DFT results

Compound & Case & Method & Remark & Smallest of the lattice parameters a, b and c [Å] & Second-largest lattice parameter [Å] & Largest lattice constant [Å] & V/Z [Å³] & Maximum atomic offset with respect to the ideal structure [Å] \\
\hline
anatase TiO$_2$:In,Ta (1 In and 1 Ta at Ti sites, 8-formula-unit cell) & minimum-energy configuration among those examined, no residual stress, sp. gr. P-42m & r2SCAN+rVV10 & not checked against measurements & 3.813 & 3.813 & 9.832 & 35.74 & 0.18 \\
anatase TiO$_2$:Zn,Sb (1 Zn and 2 Sb at Ti sites, 8-formula-unit cell) & minimum-energy configuration among those examined, symmetry P2, at zero applied stress & r2SCAN+rVV10 & not checked against measurements & 3.817 & 3.817 & 9.790 & 35.66 & 0.16 \\
α-PbO$_2$-type polymorph of TiO$_2$ with 1 substitutional Sn (Ti site) per 16 TiO$_2$ units & fully relaxed, space group C2 & r2SCAN+rVV10 & not checked against measurements; the α-PbO2-type cell's phonons weren't tested & 4.548 & 4.904 & 5.517 & 30.77 & 0.11 \\
wurtzite MgO with 8 Be for Mg in 16 formula units & lowest arrangement found, stress-free, space group Pca21 & r2SCAN+rVV10 & not checked against measurements; the wurtzite cell's phonons weren't tested & 2.958 & 3.185 & 4.381 & 17.39 & 0.34 \\
defect-pyrochlore polymorph of SrTiO$_3$ & stress-free, space group Fd-3m & r2SCAN+rVV10 & not checked against measurements; the defect-pyrochlore cell's phonons weren't tested & 10.207 & 10.207 & 10.207 & 66.46 & 0.12 \\
TiO$_2$ in the anatase structure with Ti-site substitution of 1 C per 8 f.u. & fully relaxed, space group P1 & r2SCAN+rVV10 & not checked against measurements & 3.761 & 3.819 & 9.485 & 34.05 & 1.15 \\
hexagonal 4H polymorph of NaTaO$_3$ & stress-free, space group Cc & r2SCAN+rVV10 & not checked against measurements; the 4H hexagonal cell's phonons weren't tested & 5.557 & 5.592 & 9.607 & 64.77 & 1.19 \\
anatase TiO2 with 1 Ca for Ti and 2 F for O in 16 formula units & lowest arrangement found, stress-free, space group P-4m2 & r2SCAN+rVV10 & not checked against measurements & 3.781 & 3.781 & 9.867 & 35.27 & 0.67 \\